DFT (LDA) gives V₅MoSi₂ (P-4m2) a near-Fermi-level density of states (DOS, window half-width ≈ 0.2 eV) of 1.256 states/eV per atom.
DFT-PBEsol predicts that V₅Cr₃ (P4/mmm) (-1% [110] uniaxial strain) has a volume of 12.1 Å3/atom.
DFT (r2SCAN) predicts that Cd2Si2PAs3 (Cm) (P1 order with 50% unlike pairs) has a crystallographic density D_x of 4.722 g cm⁻³, an average nearest-neighbor distance of 2.350 Å, a cell parameter a of 11.44 Å, a unit-cell edge length b of 8.028 Å, a unit-cell parameter c of 8.217 Å and a ∠(a, c) of the conventional cell of 90.16 °.
vdW-DF3-opt2 gives InSeBr (P6₃mc) (remark: doubtful: the cell is unstable against strain in DFT) an isotropic shear modulus μ (Hill approximation) of 9.87 GPa, a VRH Young's modulus of 26.19 GPa, a stiffness matrix element C11 of 58.53 GPa, a stiffness matrix element C12 of 35.18 GPa, a stiffness matrix element C13 of 11.04 GPa and a stiffness matrix element C33 of 26.09 GPa.
PBEsol+DMFT gives CoCu₄Ag₄ (I4/mmm) (remark: not the ground state) a calculated E_g of 0.00 eV.
hybrid DFT (HSE06) predicts that W₂Pd₃Pt₃ (C222) has a lowest zone-center optical phonon frequency (negative if imaginary) of 64.60 cm^-1.
DFT-PBEsol predicts that Be₂SnPbPAs₃ (P1) has a near-Fermi-level density of states (DOS, window half-width ≈ 0.2 eV) of 0.031 states/eV per atom.
hybrid DFT (HSE06) gives TiVPt₂Se₈ (P2/m) (using the ZrVPt₂Se₈ cell parameters) a calculated E_g of 0.00 eV.
SevenNet-0 (machine-learned potential) gives PdPt₂Sb₂ (R-3m) (-1% [11-20] uniaxial strain) a strain energy per atom of -0.043 meV per atom and a tension-positive uniaxial stress of 0.051 GPa.
PET-OMAD-S (machine-learned potential) predicts that TiNb₂TaSi₄ (Pmm2) has a volume of 15.4 Å3/atom.
DFT-PBEsol predicts that Cu2PbS2Te (Imm2) (at 1 GPa) has a volume of 22.5 Å3/atom.
BLYP predicts that Fe₃CoPtNi₇ (Pmmm) has a net spin moment of 1.26 μ_B/atom.
hybrid DFT (HSE06) predicts that Fe₅Sn₂Si (Cmmm) (+3% [010] uniaxial strain) (remark: not the ground state; doubtful: the cells may be in different spin or electronic states, so their differences needn't come from the stated change) has a near-Fermi-level density of states (DOS, window half-width ≈ 0.4 eV) of 0.339 states/eV per atom, a DOS spin polarization near E_F of -39.44 % and a maximum atom-resolved spin moment of 3.064 Bohr magnetons.
HISS predicts that IrPt (I4₁/amd) has a calculated E_g of 0.00 eV.
PBEsol+DMFT predicts that Co₅AlSi₄ (P4/mmm) has a maximum PM-phase persistent d-shell moment of 0.283 Bohr magnetons, a maximum instantaneous local moment of a d shell of 1.322 Bohr magnetons and a m*/m_band of 1.488.
hybrid DFT (HSE06) predicts that W₂O₅ (C2/c) (-1% biaxial strain parallel to (001)) has a strain energy per atom of 2.879 meV per atom and an average in-plane normal stress (+ tensile, − compressive) of -3.785 GPa.